compound  space group  method  remark  result
NaBe<sub>4</sub>As<sub>3</sub>  R-3m  MS1  -  hole effective mass m<sub>h</sub>* harmonically averaged over directions 0.345 m₀
Cd<sub>3</sub>Zn<sub>2</sub>Se<sub>3</sub>STe  Cm  r2SCAN meta-GGA  -  hole effective mass m<sub>h</sub>* harmonically averaged over directions 0.536 m₀; Γ-point frequency of the computational cell's topmost phonon branch 298.4 cm-1; E<sub>mix</sub> (ref. Cd<sub>3</sub>Zn<sub>2</sub>Se<sub>4</sub>Te and Cd<sub>3</sub>Zn<sub>2</sub>S<sub>4</sub>Te, both Imm2) -0.429 meV per atom
Ba<sub>2</sub>TiPbO<sub>6</sub>  Amm2  AK13  doubtful  hole effective mass m<sub>h</sub>* harmonically averaged over directions 0.626 m₀
PbSn<sub>2</sub>ZnSe<sub>2</sub>S<sub>2</sub>  Cm  GGA-PBEsol  -  hole effective mass m<sub>h</sub>* harmonically averaged over directions 0.271 m₀; G<sub>Hill</sub> 15.51 GPa; Hill Young's modulus E<sub>H</sub> 40.55 GPa; Γ-point frequency of the computational cell's topmost phonon branch 267.1 cm-1; E<sub>mix</sub> (ref. PbSn<sub>2</sub>ZnS<sub>4</sub> and PbSn<sub>2</sub>ZnSe<sub>4</sub>, both Cm) 6.396 meV per atom; Voigt-Reuss-Hill Poisson ratio ν<sub>VRH</sub> 0.307
PdPt<sub>3</sub>S<sub>4</sub>  Fmmm  r2SCAN meta-GGA  -  hole effective mass m<sub>h</sub>* harmonically averaged over directions 0.484 m₀; G<sub>Hill</sub> 31.89 GPa; Hill Young's modulus E<sub>H</sub> 88.68 GPa; Γ-point frequency of the computational cell's topmost phonon branch 459.4 cm-1; E<sub>mix</sub> (ref. PtS and PdS, both P42/mmc) -0.964 meV per atom; Voigt-Reuss-Hill Poisson ratio ν<sub>VRH</sub> 0.391
BiNO<sub>2</sub>F<sub>6</sub>  Cmmm  DFT-LDA  doubtful  hole effective mass m<sub>h</sub>* harmonically averaged over directions 4.498 m₀
CdZn<sub>4</sub>S<sub>4</sub>Te  R3m  r2SCAN meta-GGA  -  hole effective mass m<sub>h</sub>* harmonically averaged over directions 0.320 m₀
CsPdO<sub>6</sub>I  P312  MN12-L  doubtful  hole effective mass m<sub>h</sub>* harmonically averaged over directions 3.634 m₀